{"formula": "h-BN", "sg": "P63/mmc", "case": "Be on B's site next to a vacancy of N, at the measured lattice, charge -1, spin 1/2, about C2v symmetry, nucleus: B with 3 N at 1.43 to 1.44 Å, 2.47 Å from the atom with the most spin", "xc": "r2SCAN on HSE06 geometries", "remark": "in a test radical the isotropic part was over 25% off the all-electron value", "isotropic ¹¹B hyperfine coupling constant [MHz]": 7.94, "¹¹B anisotropic hyperfine constant b (A∥ = a + 2b) [MHz]": 3.45}
{"formula": "PtSi", "sg": "Pnma, #62", "case": "suspended (100)-oriented film, 1.68 nm in thickness,, 24-atomic-layer slab, both surfaces Si-terminated, unrelaxed spacing of 0.96 Å to the subsurface Pt layer, T = 300 K, transport along [001]", "xc": "PBEsol on rescaled r2SCAN geometries", "remark": "not checked against measurements", "Sharvin conductance per width GSh/W at a Fermi-level offset of -0.2 eV [G₀/nm]": 8.01, "Sharvin conductance per width GSh/W at a Fermi-level offset of -0.1 eV [G₀/nm]": 8.31, "Sharvin conductance per width GSh/W at a Fermi-level offset of +0.1 eV [G₀/nm]": 7.78, "Sharvin conductance per width GSh/W at a Fermi-level offset of +0.2 eV [G₀/nm]": 7.83}
{"formula": "IrSi", "sg": "Pnma", "case": "Ga migration by the vacancy mechanism, on Si's site, paired with a vacancy of Si, axes b < a < c", "xc": "RPBE on r2SCAN geometries", "remark": "not checked against measurements; activation energies built on it missed their lab check", "activation energy for migration in the [010] direction [eV]": 1.10, "upper bound on the 3D migration barrier [eV]": 1.63, "E_saddle,max (solute hops) − E_min (solute–vacancy pair) [eV]": 0.68}
{"formula": "in-plane F diffusion in the Σ5 (210)/[001] symmetric tilt GB of BCC Mo", "xc": "RPBE", "remark": "the same calculation in r2SCAN missed its lab check", "[001] diffusion activation energy, migration plus any defect formation [eV]": 0.56, "[1-20] diffusion activation energy, migration plus any defect formation [eV]": 1.80, "minimum activation energy over directions, referenced to bulk diffusion [eV]": -0.15, "Qgb − Qv + E_seg (minimum over directions, E_seg < 0 for segregation) [eV]": -2.61}
{"formula": "Ta2Si", "sg": "I4/mcm, #140", "case": "suspended (101)-oriented film, 1.76 nm in thickness,, 27-atomic-layer slab, both surfaces Ta-terminated, unrelaxed spacing of 0.34 Å to the subsurface Si layer, T = 300 K, transport along [010]", "xc": "PBEsol on rescaled r2SCAN geometries", "remark": "not checked against measurements", "ballistic conductance per unit width [G₀/nm]": 4.67, "area-normalized ballistic conductance [×10¹⁵ S/m²]": 0.207, "per-area ballistic conductance ratio (G/A)/(G/A)_bulk": 0.523, "(σ/τ)/(σ/τ)_bulk at equal constant τ": 0.201}
{"formula": "gaseous Mg(OH)2", "case": "name: dihydroxomagnesium", "xc": "binary-encounter-Bethe (BEB) theory on G0W0 levels//ωB97X-D3(BJ)", "remark": "not checked against measurements", "incident electron energy at maximum ionization cross section [eV]": 80}
{"formula": "surface-fluorinated monoclinic HfO2(001) bearing 7.6 bridging fluorine atoms per square nanometer", "case": "surface Hf atom (bonded to 4 O and 2 F, and to F of the adsorbate; 1.1 Å below the adsorbate-free surface's top heavy atom) beside intact adsorbed hexafluoroacetylacetone (enol), surface coverage 0.95 nm⁻²", "xc": "r2SCAN on r2SCAN+rVV10 geometries", "remark": "one of several forms of this termination; the surface is metastable, as it has a lower form; at best metastable, as a reacted form is lower", "net Bader charge of the hafnium atom in the ground state [e]": 2.69, "Bader charge of Hf with the core hole (hole charge included) [e]": 2.85}
{"formula": "Pd", "sg": "Fm-3m, #225", "case": "P at an interstitial site (P_i), most favorable site, P 6-fold coordinated to Pd, μ_P referenced to PH3 consumed and H2 formed", "xc": "PBEsol on rescaled r2SCAN geometries", "remark": "not checked against measurements; run without spin, though r2SCAN would give the crystal moments", "E_sol (no ZPE) [eV]": -1.13, "heat of solution with the ZPE correction calculated in r2SCAN [eV]": -1.28}